Calculated properties

With rev-vdW-DF2, we obtain for AgF6Rb2Rh [No. 225] a calculated smallest direct gap of 1.352 eV.